Computed values

| compound | space group | system | method | remark | result | measured |
|---|---|---|---|---|---|---|
| Mg5O6Zn | P-6m2 | - | r²SCAN | - | electron effective mass m* 0.39 m_e | - |
| LaYAl2O6 | R32 | -2.4% biaxial strain in the (0001) plane | PBE0@PBE | - | calculated minimum direct band gap 7.202 eV | - |
| HfS3TeW | P-6m2 | - | optB88-vdW | - | DOS near EF (about ±0.4 eV) 0.312 states/eV per atom | - |
| InSb | - | - | optB88-vdW | - | incompressibility 38 GPa | bulk modulus = 47.4 GPa (zincblende) |
| TaNb3Se8 | P2/m | +1% biaxial strain in the (100) plane | r²SCAN | - | distance from niobium to the furthest atom in its first coordination sphere 2.682 Å; (100) out-of-plane strain -0.929 % | - |
| Ga2CS | P3m1 | +3% biaxial strain in the (0001) plane, other dimensions held | LDA | - | minimum optical phonon frequency ω_min at the Γ point (imaginary modes negative) 100.5 cm-1 | - |
| Al4CoNiPt2 | Amm2 | +3% isotropic strain within the (001) plane | GGA-PBE | - | DOS near EF (about ±0.2 eV) 0.543 states/eV per atom | - |
| Ag2PbSe4Sn | I-4 | +2.25% [110]/[001] shear strain | GGA-PBE | - | mean NN distance 2.663 Å; shortest Se–X distance (X in the first shell) 2.588 Å; distance from selenium to the furthest atom in its first coordination sphere 2.997 Å | - |
| TiNbAlC | P-3m1 | -4.5% uniaxial strain along [0001] | r²SCAN | - | DOS near EF (about ±0.4 eV) 0.349 states/eV per atom; elastic strain energy 23.63 meV atom⁻¹; σ_uniaxial (tensile > 0) -11.58 GPa | - |
| Cu2InO4Sc | P-3m1 | - | GGA-PBE | - | G_VRH 41.41 GPa; polycrystalline Young's modulus (Hill) 112.1 GPa; elastic modulus C11 182.4 GPa; elastic modulus C12 67.45 GPa; elastic modulus C13 94.76 GPa | - |
| BiSbSnTe4 | - | 2D slab, uniaxially strained in-plane by +2%, normal to a shortest lattice vector | GGA-PBE | - | CBM depth below vacuum 4.52 eV | - |
| V6AlAs | Pm-3 | - | SevenNet-l3i5 (machine-learned potential) | - | E_form -0.30 eV atom⁻¹ | - |
| AgLaO6PbTe | F-43m | - | MACE-MPA-0 (machine-learned potential) | without LO-TO splitting | maximum zone-center phonon frequency (no LO-TO splitting) 665 cm-1 | - |
| ScAlN2 | P3m1 | +3.6% uniaxial strain along [11-20], other dimensions held | GGA-PBE | - | low-frequency dielectric constant 12.6 | - |
| alpha-P2W | - | P = 6 GPa | PBEsol+SOC | - | DOS near EF (about ±0.2 eV) 0.255 states/eV per atom | - |
| Mo2STe3 | - | 2D slab, biaxially strained in plane by +1.2% | LDA | doubtful | CBM depth below vacuum 3.90 eV | - |